DFT results

## amorphous In-Ga-Zn oxide (In:Ga:Zn = 2:1:3), Ga atom (neighbours O at 1.86, 1.90, 1.92, 2.03 and 2.05 Å; nearest metal Zn at 2.70 Å; 3.94 Å from the defect) at interstitial H (charge +1; as a hydroxyl; nearest metals Zn at 2.5 Å, In at 2.7 Å, In at 2.7 Å, In at 2.7 Å and Zn at 2.9 Å)
r2SCAN meta-GGA results
remark: not checked against measurements; a learned potential made the glass; includes a lasting rearrangement of the glass; without the cell's charged background, about 0.2 eV higher per unit of positive charge; with the core hole its sign may differ
Ga 1s binding energy shift without final-state effects, relative to the Ga average in the defect-free film: 0.14 eV
initial-state Ga 1s core-level binding energy shift relative to the same atom in the defect-free structure: 0.23 eV

## amorphous InGaZnO4 of low density (5.24 g/cm³), O atom (bonded to 1 In, 1 Ga and 1 Zn; 2.84 Å from the defect) at an O vacancy holding one H (charge +1; as H on metal; the missing O was bonded to 1 In, 1 Ga and 1 Zn; nearest metals Zn at 1.9 Å, In at 2.2 Å, Zn at 2.7 Å, Ga at 2.9 Å and In at 3.2 Å)
HSE06 on r2SCAN geometries results
remark: such values missed their lab check; a learned potential made the glass
NQCC C_Q for ¹⁷O: 5.66 MHz

## clean W(110), reaction MoCl5 → MoCl4* + Cl* at a full inhibitor layer of 1-hexyne (bound by BuCCH → C6H9* + ½ H2; 5.4 per nm²), in-plane cell area 1.48 nm²
r2SCAN+rVV10 results
remark: an unconfirmed saddle
transition-state Mo–Cl distance (reacting atoms): 3.78 angstrom
transition-state Mo–W distance (reacting atoms): 3.84 angstrom
transition-state Cl–W distance (reacting atoms): 3.49 angstrom

## a-Al2O3 with an OH site density of 7.2 sites/nm², reaction [CHO2]* + MoO2Cl2 → Cl* + [CHO2]MoO2Cl* at a full inhibitor layer of HCOOH (bound by HCOOH + OH* → CHO2* + H2O; 4.5 per nm²), cell footprint 1.11 nm², gas pressure set to 10 Pa
transition-state theory on r2SCAN+rVV10 results
remark: not checked against measurements; an unconfirmed saddle; one patch of a glass that a learned potential made; the slab has a lower form; with estimated vibrations
log10 of the pre-exponential factor for the reaction from the adsorbed state in s⁻¹ at 400 °C: 13.1
log10 k_fwd (k_fwd in s⁻¹, adsorbed reactant) at 400 °C: 2.1

## CH2C(CH2)NCHC* decomposition to CH2C(CH2)N* + CHC* on an Ni-terminated δ-Ni2Si(100) slab with axes labelled so that b < a < c
r2SCAN+rVV10//rev-vdW-DF2 results
remark: the same calculation in rev-vdW-DF2 missed its lab check; the surface itself rearranges
barrier height from the adsorbed reactant to the transition state: 1.37 eV

## aqueous conversion of [Cu(H3SiO4)(H2O)] (linear, singlet, ligand bound by 1 O, protonated at O ×3) to [Cu(H3SiO4)(H2O)2] (T-shaped, singlet, ligand bound by 1 OH, protonated at O ×2 and coordinated O), balanced by liquid water; ligand, in any protonation state: silicate
LC-ωPBE-D3(BJ)/SMD//B3LYP-D4 with no outer waters results
remark: not checked against measurements
ΔG° at 25 °C: 38.1 kJ/mol

## a-Si3N4 surface bearing 4.3 NH2 groups and 4.3 NH groups per nm², reaction Hhfac → C5HO2F6* + H* (Hhfac = hexafluoroacetylacetone (enol)), cell footprint 1.16 nm², gas pressure set to 10 Pa
transition-state theory on HSE06-D3(BJ)//r2SCAN+rVV10 results
remark: r2SCAN+rVV10 missed its lab check on sticking probabilities; its edge-sharing tetrahedra may be unusually reactive; no saddle was found; one patch of a glass that a learned potential made; the slab has a lower form
log10 of forward reaction events per site per second at 250 °C, disregarding the reverse reaction: 4.2

## perovskite SrTiO3, stress-free, space group Cc, pseudocubic axes a ≤ b ≤ c, single domain at 0 K and fixed strain
r2SCAN+rVV10 with PBEsol's Born charges and ε∞ results
remark: this method missed its lab check; functionals disagree on whether it's polar; the soft mode is very sensitive to the pseudopotentials; seems to include a switch that may be irreversible; the cell is polar, so this may be a frozen ferroelectric's response; its symmetry isn't settled; omits the quantum motion that keeps real SrTiO3 non-polar
large-signal εr (E ∥ a, ±1 MV/cm): 239
electric-field-induced polarisation at 1 MV/cm along the stiffer of the ±a directions: 12.93 μC/cm2
capacitive energy density at an a-axis electric field of 1 MV/cm with the stiffer polarity: 4.84 J/cm³
P(1 MV/cm) − P(0) along a in the softer sense: 29.14 μC/cm2
stored energy density at 1 MV/cm along a (softer field polarity): 5.00 J/cm³